compound & space group & case & method & remark & result \\
\hline
ordered Sr$_{0.5}$Ca$_{0.5}$CuGa & P$\bar{3}$m1, No. 164 & - & MACE-MPA-0 (machine-learned potential) & without LO-TO splitting & highest-frequency Γ mode without LO–TO splitting 186 cm⁻¹ \\
Ti$_5$Rh$_3$ & P4/mmm, No. 123 & - & PET-OMat-S (machine-learned potential) & - & elastic modulus C$_{44}$ 73.90 GPa; Voigt-Reuss-Hill Poisson ratio ν$_{VRH}$ 0.351; polycrystalline longitudinal sound velocity 5.543 km s⁻¹; shear sound speed (polycrystalline) 2.654 km s⁻¹; Debye temperature from elastic constants 357.5 K \\
Nb$_6$InSn & Pm$\bar{3}$, No. 200 & - & r2SCAN meta-GGA & - & electronic DOS in a window of about ±0.2 eV centered on the Fermi energy 1.448 states/eV per atom \\
ordered Hf$_{0.5}$Ti$_{1.5}$SiC$_3$ & P3m1, No. 156 & - & r2SCAN meta-GGA & doubtful & ε$_s$ 21.3 \\
YLiAu$_4$ & R3m, No. 160 & - & r2SCAN meta-GGA & - & ρ 13.40 g/cm³; mean NN distance 2.734 Å; lattice parameter a 5.533 Å; c lattice constant 12.39 Å; mean distance between the lithium site and the 6 closest atoms 2.611 Å \\
Cd$_5$ZnTe$_4$Se$_2$ & Cm, No. 8 & - & HISS+SOC & - & calculated bandgap 1.49 eV \\
Be2HgSSe2 & Cmc21 & - & evGW@r2SCAN & - & calculated bandgap 3.43 eV \\
CsRbAgSb & Ama2, No. 40 & - & evGW@r2SCAN & - & calculated E$_g$ (direct) 2.364 eV \\
CdSiF$_6$ & Fm$\bar{3}$m, No. 225 & - & AM05 & - & V/N 15.1 Å³ per atom \\
HfSc$_2$Au & P4/mmm, No. 123 & - & HISS & - & electronic DOS in a window of about ±0.2 eV centered on the Fermi energy 0.667 states/eV per atom; average Fermi velocity 3.996 10⁵ m/s \\
ordered LiMg$_{0.5}$Zn$_{0.5}$ & Fm$\bar{3}$m, No. 225 & - & HSE12s & - & bulk elastic modulus 29 GPa \\
CsZnSb & P6$_3$/mmc, No. 194 & - & HSE06 hybrid DFT & doubtful & m$_e$* 0.36 mₑ \\
TaPd & P4/mmm & - & PET-OMat-S (machine-learned potential) & - & V/N 16.4 Å³ per atom \\
Ag$_7$Sn & Fm$\bar{3}$m, No. 225 & +1.5% biaxial strain in the (111) plane, other dimensions held & GFN1-xTB (tight binding) & - & total energy per atom referenced to zero strain 7.092 meV per atom; ⟨σ$_∥$⟩ (tension positive) 3.978 GPa \\
Lu$_2$CrAuC & P4/mmm, No. 123 & at 4 GPa & r2SCAN meta-GGA & without LO-TO splitting & highest-frequency Γ mode without LO–TO splitting 714 cm⁻¹ \\
TaNiCu$_4$ & F$\bar{4}$3m, No. 216 & - & r2SCAN meta-GGA & - & V/N 12.3 Å³ per atom \\